Computed values

Compound, Symmetry, Case, Functional, Remark, Result
clean 4H-SiC (11-20), -, "surface C atom (bonded to 3 Si, and to Hf of the adsorbate; level with the adsorbate-free surface's top heavy atom) beside intact adsorbed HfCl4, coverage 0.93 per nm²", HSE06 ΔSCF on r2SCAN+rVV10 geometries, "its lab check passed, but had no case like this", "C 1s BE (vs. E_vac of the adsorbate-free surface, one-point calibration to experiment) 288.31 eV; binding energy offset of the carbon 1s photoemission peak from the substrate's own peak 0.41 eV"
Cl elimination from adsorbed SiH2Cl2 to adsorbed SiH2Cl on Si-terminated IrSi(011) (lattice axes b < a < c) carrying 7.6 preadsorbed Si/nm², -, 1.57 nm² cell, RPBE//rev-vdW-DF2, -, apparent activation energy relative to the gas-phase reactant 0.85 eV
diamond cubic Si, Fd-3m, "Sb on Si's site next to interstitial F, net spin 0 μB at charge +2 and 1 μB at charge +1", r²SCAN, one charge is never the lowest (negative U); the pair isn't bound at some charges; from an extrapolated curve; such values missed their lab check, "reorganisation energy λ for q = +1, starting at the q = +2 equilibrium geometry 0.04 eV; HR factor, q = +1, starting at the q = +2 geometry 3.0"
BN, F-43m, "Be on B's site next to C on B's site, in its lowest form at each charge", HSE, not checked against measurements, "lowest principal value of the force dipole tensor at defect charge q = 0 (positive when it dilates the crystal) 1.7 eV; intermediate principal elastic dipole component, charge 0 (sign convention: positive = expansive) 2.5 eV; largest principal value of the elastic dipole tensor in charge state 0 (positive for lattice expansion) 3.5 eV"
dried a-SiO2 slab with a free OH coverage of 1.4 nm⁻² and strained Si exposed at the surface, -, "O atom (bonded to C and Si, and to Si of the surface) of intact adsorbed Si(OEt)4, coverage 0.69 per nm²", PBEsol ΔSCF on r2SCAN+rVV10 geometries, "its lab check passed, but had no case like this; one small patch, and a learned potential made the glass; the surface is metastable, as it has a lower form; at best metastable, as a reacted form is lower", "O 1s BE (vs. E_vac of the adsorbate-free surface, one-point calibration to experiment) 539.87 eV; binding energy offset of the oxygen 1s photoemission peak from the substrate's own peak 1.69 eV"
breaking of the Si-N bond by F⁻(aq) in silicon nitride modeled as the cluster Si(NH2)2(OH)-NHSiH3, -, "1 further explicit water, etchant at 1 mol/L, associative path", PBE0-D3(BJ)/SMD//B3LYP-D4, "this method missed its lab check; in ωB97M-V/SMD it lies below a neighboring minimum, so is no barrier from that side; with so few waters the separated reactants lie too high, so the etchant seems too reactive", ΔG(isolated reactants → TS3) at 25 °C with Si-N bond breaking and H transfer in TS3 46.7 kJ mol⁻¹
clean AlN(10-10) surface, -, "surface Al atom (bonded to 3 N, and to N of the adsorbate; 0.1 Å below the adsorbate-free surface's top heavy atom; one of 2 alike) beside intact adsorbed N2H4, coverage 1.08 per nm²", r2SCAN on r2SCAN+rVV10 geometries, -, "net Bader charge of the aluminum atom in the ground state 2.39 e; Bader atomic charge q(Al) in the core-hole final state, hole charge counted 2.65 e"
β-Si3N4(0001) with 6.0 NH2 and 6.0 NH per nm², -, "reaction N-SiH(NMe2)2* + NH3 + NH3 → N-SiH(NH2)(NMe2)* + HNMe2 + NH3 (co-reactant's ligand exchange; following N-H* + SiH(NMe2)3 → N-SiH(NMe2)2* + HNMe2; the grafted Si is bonded to one NH of the surface), 1.50 nm² cell", HSE06-D3(BJ)//r2SCAN+rVV10, -, "theoretical pre-reaction bandgap of the thin slab with surface states included 4.16 eV; E_HOMO (slab, vs. vacuum, before reaction) -5.01 eV; slab LUMO energy relative to vacuum before the reaction step -0.84 eV; theoretical transition-state bandgap of the thin slab with surface states included 3.75 eV; theoretical post-reaction bandgap of the thin slab with surface states included and any volatile product desorbed 4.35 eV; slab HOMO energy vs. vacuum after reaction (any gas-phase product removed) -5.30 eV"
SiCl4* → SiCl3* + Cl* on Si-terminated ZrSi2(021) (c < a < b), -, -, RPBE//rev-vdW-DF2, "DFT didn't follow the whole path; the reactant is unbound in this method, so this means little", activation energy (E_a) relative to the adsorbed reactant state 0.73 eV
Ag/Au(111) (single adatom), -, -, RPBE, the same calculation in r2SCAN+rVV10 missed its lab check on metal adatoms, adsorption energy relative to the free atom (negative = bound) -1.633 eV
"SiOCN (amorphous, 11 at% H, model formula Si40O40N18C10H14)", -, "reaction Si-N + H2S → Si-SH + H-N of one molecule with one Si-N bond, mean over 3 typical bonds", rev-vdW-DF2 on r2SCAN+rVV10 geometries, "barely checked against measurements; the glass is a bond-switching model; probably about 0.2 eV too low, to judge by coupled cluster on molecules; at some sites the attacked bond doesn't fully break", TS energy (relative to the isolated molecule and bare glass) 2.09 eV; activation energy relative to the molecule's lowest-energy state next to the bond 2.54 eV
hydroxylated hexagonal La2O3(0001) with a surface OH concentration of 10.0 × 10¹⁴ cm⁻², -, "surface O atom (bonded to H and La, and to Hf of the adsorbate; donating an H bond to O; 0.2 Å above the adsorbate-free surface's top heavy atom) beside the adsorbed product of the step O-Hf(C5H5)(NMe2)2* + H2O → O-Hf(C5H5)(NMe2)(OH)* + HNMe2 (earlier: HfCp(NMe2)3 binds at O-H and loses NMe2 as HNMe2), coverage 0.83 per nm²", r2SCAN on r2SCAN+rVV10 geometries, "one of several forms of this termination; the surface is metastable, as it has a lower form; the product may have lower forms; a little less sure, as it converged slowly", "Bader atomic charge q(O) in the core-hole final state, hole charge counted -0.85 e"
the reaction MoO2F2* → MoOF2* + O* on Mo(110) precovered with 14.3 Al per nm², -, 1.12 nm² cell, RPBE//rev-vdW-DF2, -, apparent activation energy relative to the gas-phase reactant -1.46 eV
bare Ir(111), -, "band of the in-plane vibration of H bonded to three Ir (the lower in wavenumber of 2 such; one mode per cell) at the reacting site before the step NMe2* + H* → HNMe2 (earlier: HNMe2 dissociates at a bond to H), 1.0 nm² cell", r2SCAN+rVV10, such values missed their lab check in r2SCAN+rVV10, harmonic frequency 605 cm⁻¹; ω_harm (D in place of H) 428 cm⁻¹
monoclinic ZrO2, P21/c, "La on Zr's site next to Y on Zr's site, charge 0", r²SCAN, -, "net atomic charge from Bader analysis for one O atom 1.4 Å from the center of the defect -0.74 e; net atomic charge from Bader analysis for one O atom 2.0 Å from the center of the defect -1.34 e; net atomic charge from Bader analysis for one O atom 2.2 Å from the center of the defect -1.34 e; Bader charge on a single O atom at 2.7 Å from the defect centre, the lower of 2 distinct values there -1.34 e; net Bader charge of one oxygen atom located 2.7 Å from the center of the defect, for the higher-valued of 2 kinds of site there -0.77 e; net atomic charge from Bader analysis for one Zr atom 3.0 Å from the center of the defect 2.65 e"
trigonal Ta2N (ditantalum nitride), P-31m, "V_Ta–P complex, P next to 5 Ta and 1 N, host N displaced off the lattice sites, including the vacancy's formation, P taken from P2 gas, removed Ta referred to the pure element", r2SCAN+rVV10 on rescaled r2SCAN geometries, not checked against measurements, dissolution energy neglecting zero-point vibrations 1.38 eV; ZPE-corrected solution energy (ZPE from r2SCAN) 1.43 eV
amorphous Ga-Zn-O with Ga:Zn = 5:1, -, "Ga atom (with a share of the trapped electrons; neighbours O at 1.86, 1.87 and 1.91 Å; nearest metal Ga at 2.40 Å; 2.39 Å from the defect) at interstitial H (charge -1; as a hydroxyl; nearest metals Ga at 2.3 Å, Ga at 2.4 Å, Ga at 2.4 Å, Zn at 2.7 Å and Ga at 3.1 Å)", LAK ΔSCF on r2SCAN geometries, "not checked against measurements; a learned potential made the glass; metals trap two of the electrons; includes a lasting rearrangement of the glass; without the cell's charged background, about 0.2 eV higher per unit of positive charge", core-electron binding energy shift ΔCEBE of Ga 2p from the Ga mean in the defect-free film -0.95 eV
amorphous In-Ga-Zn oxide (In:Ga:Zn = 5:1:6), -, "H atom (neighbours Zn at 1.65 Å (which has 3 O), In at 1.88 Å (5 O); nearest O at 2.44 and 2.66 Å) at an O vacancy with one H 2.7 Å away (charge 0; as H on metal; the missing O was bonded to 1 In and 3 Zn; the metals nearest to the vacant site are Zn at 1.9 Å, Zn at 2.0 Å, In at 2.2 Å, Zn at 2.2 Å and Zn at 3.1 Å)", LAK on r2SCAN geometries, not checked against measurements; a learned potential made the glass; it may ionize in a larger cell; this form is never the stable one in HSE06, isotropic hyperfine constant A_iso of ¹H 24.5 MHz; ¹H hyperfine coupling tensor principal component (smallest in magnitude) 22.5 MHz; intermediate-magnitude principal value of the ¹H hyperfine tensor 23.1 MHz; principal value of A(¹H) with the largest magnitude 27.9 MHz
pre-reactive complex for the protonolysis reaction WOCl4 + CH3CH2OH → WO(CH3CH2O)Cl3 + HCl in the gas phase, -, singlet, ωB97X-D3(BJ), -, scissile W–Cl bond distance 2.32 Å; Mayer bond order (MBO) of the W–Cl bond cleaved during the reaction 1.02; scissile H–O bond distance 0.97 Å; Mayer bond order (MBO) of the H–O bond cleaved during the reaction 0.93; distance between the W and O atoms that become bonded in the reaction 2.37 Å; MBO of the W–O bond that forms in the reaction 0.26
H diffusion along the Cu(111)/Si-terminated 3C-SiC(111) coincidence interface, -, "matched at 13:9 surface cells, rotated by 13.9°, SiC strained by -1.4% and -1.4%", GGA-PBEsol, the same calculation in r2SCAN missed its lab check; an idealized interface, "activation enthalpy of diffusion in the [-101] direction, including any defect formation enthalpy 0.40 eV; activation enthalpy of diffusion in the [1-21] direction, including any defect formation enthalpy 0.40 eV; change in diffusion activation energy from bulk to boundary (direction of lowest activation energy) 0.00 eV; difference between grain-boundary and bulk activation energies plus segregation energy (lowest-barrier direction) -0.13 eV"
H-covered Ge(001)-2×1, -, "reaction Si3H8(g) + H* → Si2H5* + SiH4(g) (exchange with a surface group; the molecule's Si atom gives one of its own H atoms to the leaving group, and takes the surface's) at a surface Sn atom next to Ge, 2.56 nm² cell", transition-state theory on ωB97M-V//r2SCAN+rVV10 with a CCSD(T) cluster correction, not checked against measurements; a lower path may exist, log10 of the gas-surface reaction rate in s⁻¹ per free site at a reactant gas pressure of 1 Torr and 300 °C -10.1; log10 of the gas-surface reaction rate in s⁻¹ per free site at a reactant gas pressure of 1 Torr and 400 °C -8.4; log10 of the gas-surface reaction rate in s⁻¹ per free site at a reactant gas pressure of 1 Torr and 500 °C -7.1; log10 k_ads→TS (k in s⁻¹) at 300 °C -3.0; log10 k_ads→TS (k in s⁻¹) at 400 °C -0.6; log10 k_ads→TS (k in s⁻¹) at 500 °C 1.2
amorphous In-Ga-O with In:Ga = 1:5, -, "Ga atom (bonded to 4 O; to 5 O without the defect; 3.89 Å from the defect) at an O vacancy holding two H (charge 0; as two H on metals; the missing O was bonded to 3 Ga; nearest metals Ga at 2.0 Å, Ga at 2.1 Å, Ga at 2.5 Å, Ga at 3.4 Å and In at 3.5 Å)", r²SCAN, such values missed their lab check; a learned potential made the glass, C_Q (e²qQ/h) of ⁷¹Ga 27.9 MHz; η_Q 0.35
cubic calcium fluoride, -, "Ca-vacancy-assisted migration of Ca-site Li, path: the lowest for long-range travel, charge -3", GGA-PBEsol, the pair may not be bound; not checked against measurements, "ΔP_min, lowest principal value of the transition-state elastic dipole tensor less the orientational average of the ground-state one (P > 0 for expansion) -2.8 eV; middle principal value of the elastic dipole difference between the transition state and the orientational average of the ground state, positive for expansion 4.1 eV; largest principal value of the saddle-point elastic dipole tensor relative to the orientationally averaged ground-state dipole tensor (positive for lattice expansion) 12.0 eV"
OH-terminated m-HfO2(001) (7.6 bridging OH nm⁻²), -, "surface Hf atom (bonded to 6 O, and to F of the adsorbate; 1.5 Å below the adsorbate-free surface's top heavy atom) beside reacted MoF6 (split into F5MoO (with O from the slab, on Hf) and F (on Hf)), coverage 0.95 per nm²", PBEsol ΔSCF on r2SCAN+rVV10 geometries, "its lab check passed, but had no case like this; its calibration, in a metal, may not carry over; other products may be lower; less sure for a transition metal in a compound", "Hf 4f7/2 BE (vs. E_vac of the adsorbate-free surface, one-point calibration to experiment) 21.53 eV"